Computed values

SiHOC(CH₃)(CHC(CH₃)(O)) on the (111) surface of copper | r2SCAN+rVV10//rev-vdW-DF2 (remark: the same calculation in rev-vdW-DF2 missed its lab check) | ΔE_form (ref. CH₄(g), H₂O(g), SiH₄(g), H₂(g)): 4.70 eV